Calculated properties

Compound & Symmetry & experiment & Functional & Remark & Formation energy from the elements [eV per atom] \\
\hline
trigonal NbSi$_{4}$C$_{3}$Ge$_{2}$ & P3m1, No. 156 & - & PBE & - & 0.10 \\
trigonal Ti$_{2}$Hf$_{4}$CN$_{5}$ & P$\bar{3}$m1, No. 164 & - & PET-OMAD-S (machine-learned potential) & - & -1.67 \\
cubic ordered AlSb$_{0.25}$As$_{0.75}$ & P$\bar{4}$3m, No. 215 & - & PBEsol+D3(BJ) & - & -0.25 \\
tetragonal MnLiAs & P4/nmm, No. 129 & - & SevenNet-l3i5 (machine-learned potential) & - & -0.45 \\
tetragonal SnTiSr$_{2}$O$_{6}$ & P4/m, No. 83 & - & PW91 & doubtful: it includes the strain energy of another functional's geometry & -2.77 \\
orthorhombic AlGa$_{3}$Ni$_{2}$La$_{2}$ & Amm2, No. 38 & - & PBE & - & -0.58 \\
monoclinic In$_{2}$HgAs$_{2}$Br$_{2}$ & C2, No. 5 & - & PBEsol & doubtful: it includes the strain energy of another functional's geometry & -0.29 \\
SnGe3O8 & Immm & - & PBEsol & - & -1.75 \\
orthorhombic NbW$_{2}$TiSi$_{4}$ & Pmm2, No. 25 & - & MS2 & doubtful: it includes the strain energy of another functional's geometry & -0.13 \\
orthorhombic MgCo$_{2}$O$_{4}$ (magnesium cobaltite) & Pmmn, No. 59 & - & r2SCAN & - & -1.77 \\
trigonal AlIn$_{2}$As$_{2}$Sb & P3m1, No. 156 & - & LDA & - & -0.18 \\
Ge2O3 & Cmcm & - & MACE-MPA-0 (machine-learned potential) & doubtful: it includes the strain energy of another functional's geometry & -1.47 \\
La2CuHfS6 & Fm-3m & - & PBE & doubtful: it includes the strain energy of another functional's geometry & -1.29 \\
LiNbS3 & R3c & - & PBEsol+SOC & doubtful: it includes the strain energy of another functional's geometry & -0.92 \\
tetragonal ordered Cd$_{0.5}$Zn$_{0.5}$S & P$\bar{4}$m2, No. 115 & - & MACE-MPA-0 (machine-learned potential) & - & -0.72 \\
tetragonal TlSe & I4/mcm & formation enthalpy -61.3 kJ/mol (298 K) & PBE & - & -0.27 \\